Computed values

formula  symmetry  case  method  remark  result  experiment
monoclinic GaAlB2N4  Cm, #8  (001) plane strained biaxially by -2.4%  PET-OMAD-S+D3(BJ) (machine-learned potential)  -  volume 7.9 Å³/atom  -
hexagonal Hf2Ti2Mn5Ni3  P63/mmc, #194  -  PBE  -  magnetic moment 0.17 Bohr magnetons per atom  -
trigonal ZnSnN2 (zinc tin nitride)  P3m1, #156  -  PBE+D3  -  lowest zone-center optical phonon frequency (negative if imaginary) 84.43 cm-1  -
Fe4Mn  Fmmm  -  MACE-MPA-0 (machine-learned potential)  -  volume 11.5 Å³/atom  -
cubic Cs2HfI6 (caesium hafnium iodide)  Fm-3m, #225  -  MACE-MPA-0 (machine-learned potential)  -  bulk elastic modulus 6 GPa  -
orthorhombic TaWO5  Amm2, #38  -  PBEsol  -  density of states within about 0.2 eV of the Fermi energy 0.446 states/eV per atom  -
monoclinic MnPS3 (manganese phosphorus trisulfide)  C2/m, #12  ε_[010] = -0.75%, uniaxial  LDA  -  calculated band gap 1.00 eV  unstrained MnPS3 (monoclinic, C2/m): band gap 3.0 eV
YMn2O4  C2/c  -  SevenNet-l3i5 (machine-learned potential)  not the ground state  volume 13.5 Å³/atom  -